First-principles data

SrGaH5 (space group #4) | G0W0+BSE | n_BSE(589 nm) 2.091
MgZnO2 (space group P-4m2), -4.5% biaxial strain in the (001) plane | HSE06+BSE | n_BSE(589 nm) 1.992
Mg2Zn3O5 (space group I4/mmm), +3% biaxial strain in the (001) plane | HSE06+BSE | n_BSE(589 nm) 2.041
rocksalt SrSe, -3.6% (001) biaxial strain, out-of-plane dimension fixed | HSE06+BSE | n_BSE(589 nm) 2.532 [lab value: unstrained SrSe (Fm-3m): refractive index = 2.22 (at 589 nm)]
rhombohedral LaAlO3 (space group R-3c), +1.2% uniaxial strain along [1-100] | HSE06+BSE | n_BSE(589 nm) 2.155 [lab value: unstrained LaAlO3 (R-3c): refractive index = 2 (single crystal, at 611 nm)]
MgS (space group P42/mnm) | HSE06+BSE | n_BSE(589 nm) 2.220 [lab value: MgS (Fm-3m): refractive index = 2.271 (at 589 nm, 298 K)]
LaYO3 (space group #10) | HSE06+BSE | n_BSE(589 nm) 2.155
ordered YOBr0.5I0.5 (space group #99), [110]–[001] shear strain: +2.25% | HSE06+BSE | n_BSE(589 nm) 2.278
AgPbBr3 (space group #6) | HSE06+BSE | n_BSE(589 nm) 2.381
Ca3MgO4 (space group Cmmm) | HSE06+BSE | n_BSE(589 nm) 2.012
ScInAlN3 (space group #156), uniaxially strained by -1.5% along [1-100] | HSE06+BSE | n_BSE(589 nm) 2.837
BeZn3S2Se2 (space group #6) | HSE06+BSE | n_BSE(589 nm) 2.644
wurtzite GaN | HSE06+BSE | n_BSE(589 nm) 2.461 [lab value: refractive index = 2.3 (wurtzite, at 1550 nm)]
YScO3 (space group #74), under an applied pressure of 15 GPa | HSE06+BSE | n_BSE(589 nm) 2.163
SrSnO3 (space group #167) | HSE06+BSE | n_BSE(589 nm) 2.073
PbBr2 (space group #225) | HSE06+BSE | n_BSE(589 nm) 2.698 [lab value: PbBr2 (Pnma): refractive index = 2.53 (white light)]